First-principles data

ωB97X-D3(BJ) predicts that gaseous YH(OMe)2⁻ (doublet, anion of: hydridodimethoxoyttrium) has a zero-point energy of 2.324 eV. ωB97X-D3(BJ) predicts that gaseous AlClBr⁺ (singlet, cation of: bromochloroaluminium) has a zero-point energy of 0.085 eV. ωB97X-D3(BJ) gives gaseous Al(allyl)Me2⁺ (doublet, cation of: (allyl)dimethylaluminium) a zero-point energy of 3.832 eV. ωB97X-D3(BJ) predicts that gaseous GeF3Br⁺ (doublet, cation of: bromotrifluorogermane) has a zero-point energy of 0.221 eV, a lowest harmonic wavenumber of 77 cm-1 and a highest harmonic wavenumber of 856 cm-1. ωB97X-D3(BJ) predicts that gaseous SeO3 (name: selenium trioxide) has a zero-point energy of 0.259 eV. ωB97X-D3(BJ) predicts that gaseous Ir(NH2)3⁺ (doublet, cation of: triamidoiridium) has a zero-point energy of 2.203 eV. ωB97X-D3(BJ) predicts that gaseous ReI5⁺ (quartet, rearranged, cation of: rhenium pentaiodide) (remark: a ground state's spin is unsure) has a zero-point energy of 0.100 eV, a lowest harmonic wavenumber of 30 cm-1 and a highest harmonic wavenumber of 266 cm-1. ωB97X-D3(BJ) predicts that gaseous Sn(OH)4 (name: tetrahydroxotin) has a zero-point energy of 1.449 eV. ωB97X-D3(BJ) gives gaseous Co(CO)2(NO)(CNMe)⁻ (doublet, anion of: dicarbonyl(methyl isocyanide)(nitrosyl)cobalt) a zero-point energy of 1.872 eV. ωB97X-D3(BJ) predicts that gaseous Mn(iPr-amd) (name: (N,N'-diisopropylacetamidinato)manganese) has a zero-point energy of 6.676 eV. ωB97X-D3(BJ) predicts that gaseous PdCp(OH)⁻ (doublet, anion of: (cyclopentadienyl)(hydroxo)palladium) has a zero-point energy of 2.559 eV. ωB97X-D3(BJ) predicts that gaseous Mo(O)H2⁻ (doublet, anion of: dihydridooxomolybdenum) (remark: a ground state's spin is unsure) has a zero-point energy of 0.360 eV.